{"compound": "CuAu8Si2", "space_group": "Immm, No. 71", "method": "DFT-r2SCAN", "real dielectric function ε1(633 nm)": -14, "absorptive part ε2 of the complex permittivity for 633 nm light": 20}
{"compound": "C10H12Br4CoN2", "space_group": "P-1, No. 2", "method": "r²SCAN+rVV10", "average Bader volume of N [Å3]": 13.4, "average Bader volume of H [Å3]": 5.5, "average Bader volume of Co [Å3]": 13.8, "average Bader volume of C [Å3]": 11.1, "average Bader volume of Br [Å3]": 40.1}
{"compound": "ScZrMnSi2", "space_group": "C2/m, No. 12", "method": "DFT-r2SCAN", "electronic density of states at the Fermi level N(EF) [per eV per atom]": 0.38}
{"compound": "Cs2GaTiCl6", "space_group": "Immm", "method": "r²SCAN+U+rVV10", "total magnetic moment per atom [μB per atom]": 0.00}
{"compound": "Cu2SiS3", "space_group": "Cmc21", "method": "DFT-r2SCAN", "mean Bader charge on copper atoms [e]": 0.55, "mean Bader charge on silicon atoms [e]": 2.57, "mean Bader charge on sulfur atoms [e]": -1.22}
{"compound": "Ni2Ru", "space_group": "C2/m, No. 12", "method": "DFT-r2SCAN", "mean Bader charge on nickel atoms [e]": 0.02, "mean Bader charge on ruthenium atoms [e]": -0.04}
{"compound": "SrCo3P2", "space_group": "C2/m", "method": "DFT-r2SCAN", "elastic constant C44 [GPa]": 73.4, "elastic constant C55 [GPa]": 65.9, "elastic constant C66 [GPa]": 77.2, "elastic constant C15 [GPa]": -14.4, "elastic constant C25 [GPa]": 9.8, "elastic constant C35 [GPa]": 26.3}
{"compound": "Sc3ZrAu4", "space_group": "R-3m", "method": "DFT-r2SCAN", "mean Bader charge on scandium atoms [e]": 1.65, "mean Bader charge on zirconium atoms [e]": 1.67, "mean Bader charge on gold atoms [e]": -1.66}
{"compound": "Zn4B6O12Se", "space_group": "I-43m, No. 217", "method": "DFT-r2SCAN", "conduction-band effective mass [m_e]": 0.49}
{"compound": "LaScSi", "space_group": "I4/mmm, No. 139", "method": "DFT-r2SCAN", "atomic volume [Å³ per atom]": 25.7}
{"compound": "AgAl5S8", "space_group": "F-43m, No. 216", "method": "r²SCAN + spin-orbit coupling", "bandgap (r2SCAN, SOC included) [eV]": 1.92}
{"compound": "Ba3RuO7", "space_group": "P4/mbm, No. 127", "method": "DFT-r2SCAN", "bulk-to-shear modulus ratio": 2.54, "longitudinal wave speed cL [km s⁻¹]": 4.59, "transverse elastic wave velocity vt [km s⁻¹]": 2.33, "average elastic wave velocity vm [km s⁻¹]": 2.61, "θD [K]": 311, "lower limit of lattice thermal conductivity [W/mK]": 0.82}